Computed values

α-cristobalite SiO2 (101), 4.9 OCH3 nm⁻², recoil ejection of O from the surface, T = 0 K, cell area A = 1.63 nm², E_recoil = 12.02 eV, outward and ⊥ surface, O bound to 2 substrate Si atoms, height −3.31 Å relative to the topmost atom, single trajectory by r2SCAN molecular dynamics => mag. moment on the O (atomic spheres, 4.59 fs) 0.00 μ_B, mag. moment on the O (atomic spheres, 9.95 fs) 0.00 μ_B, mag. moment on the O (atomic spheres, 17.44 fs) 0.38 μ_B, mag. moment on the O (atomic spheres, 26.44 fs) 1.17 μ_B, mag. moment on the O (atomic spheres, 39.94 fs) 1.34 μ_B, mag. moment on the O (atomic spheres, 56.44 fs) 1.39 μ_B
pre-reaction complex of the gas-phase protolysis Sn(CH3O)2(CH3)2 + CH3OH → Sn(CH3O)3(CH3) + CH4, spin-zero state by ωB97X-D3(BJ) => H–C distance (bond formed in the reaction) 3.41 Å, MBO(H–C) for the bond formed during the reaction 0.00
uncovered (111) face of platinum, Si atom (in SiH3; bonded to 3 H, and to Pt of the surface) of the adsorbed product of the step SiH4 → SiH3* + H*, adsorbed at a surface density of 0.94 × 10¹⁴ per cm² by r2SCAN on r2SCAN+rVV10 geometries (remark: the program warned about the relaxation's electronic state; the product may have lower forms) => ground-state q_Bader(Si) 2.48 e, QTAIM charge of Si in the presence of the core hole, including the hole's charge 1.35 e, Bader electrons gained by the adsorbate upon core-hole creation (overestimates the charge transfer) 1.07
extra Ni atom in H-free amorphous silicon oxycarbide with 9% C, q = 0 e, averaged over the simulation cells by r2SCAN meta-GGA (remark: the glass is a bond-switching model) => Bader atomic charge of Ni at the migration starting point 0.20 e, M_tot at the migration IS 0.0 μ_B, minimum Ni–neighbour separation at the beginning of the migration path 1.96 Å, elastic strain energy of the glass network at the start of migration 2.64 eV
(100) LiF, ligand transfer F* + MoO2Cl2 → Cl* + MoO2FCl, which hands Cl to a top Li atom (originally bonded to 5 F), surface area of 1.18 nm² per cell by ωB97M-V//r2SCAN+rVV10 (remark: not checked against measurements) => energy of adsorption before the reaction step (negative if bound) -0.62 eV, ΔE_rxn (separated reactants → separated products) 0.29 eV
wurtzite GaN (#186), W-on-Ga substitution (W_Ga), charge +2, spin 1/2, about Cs symmetry, nucleus: N with 1 W at 1.94 Å and 3 Ga at 2.03 Å, 1.94 Å from the atom with the most spin by r2SCAN on HSE06 geometries => ¹⁴N nuclear quadrupole coupling constant 0.71 MHz, N↑ − N↓ in the atom's Voronoi cell 0.052 electrons
the gas-phase dissociative ionization e⁻ + YH(tBu)2 → YH(tBu) + tBu⁺ + 2 e⁻ by r2SCAN-D4//ωB97X-D3(BJ) (remark: not checked against measurements) => thermochemical reaction threshold ΔE(0 K) 9.02 eV
tin diffusion along the (11-21)[1-100] symmetric tilt grain boundary in hexagonal close-packed ruthenium by RPBE (remark: the same calculation in r2SCAN missed its lab check) => energy of substitutional Sn relative to the lowest-energy Sn configuration there 0.00 eV, energy of the Sn–vacancy complex on Ru sites above the most stable Sn configuration there 1.20 eV